DFT results

Ba$_3$SrTi$_4$O$_{12}$ (space group I4mm) was studied in r²SCAN shifted to the HSE06 gap, where its n$_o$(589 nm) equals 2.33 and its n (E ∥ c, λ = 589 nm) equals 2.27.
RbGeON (space group Pca2$_1$) was studied in r²SCAN shifted to the HSE06 gap, where its refractive index n$_a$ at 589 nm equals 1.87, its refractive index for 589 nm light polarised parallel to the b-axis equals 1.86 and its n (E ∥ c, λ = 589 nm) equals 1.90.
C$_{20}$H$_{20}$I$_3$N$_4$O$_2$Re (space group P$\bar{1}$) was studied in r²SCAN+rVV10 shifted to the HSE06 gap, where its index of refraction at 40° to the a-axis for a wavelength of 589 nm equals 1.93, its index of refraction at 51° to the a-axis for a wavelength of 589 nm equals 2.00 and its 589 nm refractive index for polarization 37° off the c-axis equals 2.45.
Within r²SCAN+rVV10 shifted to the HSE06 gap, CsBaLaCl$_6$ (space group P$\bar{3}$1c) is found to have a n$_o$(589 nm) of 1.62 and a n (E ∥ c, λ = 589 nm) of 1.59.
Within r²SCAN+U shifted to the HSE06 gap, Ra$_2$La$_2$NiW$_2$O$_{12}$ (space group R$\bar{3}$m) is found to have a n$_o$(589 nm) of 2.24 and a n (E ∥ c, λ = 589 nm) of 2.17.
PbB$_5$O$_7$F$_3$ (space group Cmc2$_1$) was studied in r²SCAN shifted to the HSE06 gap, where its refractive index n$_a$ at 589 nm equals 1.67, its refractive index for 589 nm light polarised parallel to the b-axis equals 1.58 and its n (E ∥ c, λ = 589 nm) equals 1.65.
CrF$_5$ (space group Pnma) was studied in r²SCAN+U+rVV10 shifted to the HSE06 gap, where its refractive index n$_a$ at 589 nm equals 1.72, its refractive index for 589 nm light polarised parallel to the b-axis equals 1.89 and its n (E ∥ c, λ = 589 nm) equals 1.71.
Within r²SCAN shifted to the HSE06 gap, beta-AgVO$_3$ (space group C2/m) is found to have a refractive index for 589 nm light polarised parallel to the b-axis of 2.35, a 589 nm refractive index for polarization 18° off the c-axis of 2.37 and an index of refraction at 14° to the a-axis for a wavelength of 589 nm of 2.56.
CuV$_2$O$_6$ (space group P$\bar{1}$) was studied in r²SCAN shifted to the HSE06 gap, where its index of refraction at 23° to the a-axis for a wavelength of 589 nm equals 2.11, its 589 nm refractive index for polarization 22° off the c-axis equals 2.26 and its refractive index at 589 nm in a direction 9° from the b axis equals 2.39.
BaMnF$_6$ (space group R$\bar{3}$m) was studied in r²SCAN+U shifted to the HSE06 gap, where its n$_o$(589 nm) equals 1.64 and its n (E ∥ c, λ = 589 nm) equals 1.67.
YScSe$_3$ (space group Imm2) was studied in r²SCAN+rVV10 shifted to the HSE06 gap, where its refractive index n$_a$ at 589 nm equals 3.13, its refractive index for 589 nm light polarised parallel to the b-axis equals 2.98 and its n (E ∥ c, λ = 589 nm) equals 2.98.
Within r²SCAN+rVV10 shifted to the HSE06 gap, RbCuZrSe$_3$ (space group P2$_1$/m) is found to have an index of refraction at 28° to the a-axis for a wavelength of 589 nm of 2.69, a refractive index for 589 nm light polarised parallel to the b-axis of 3.39 and a 589 nm refractive index for polarization 51° off the c-axis of 3.41.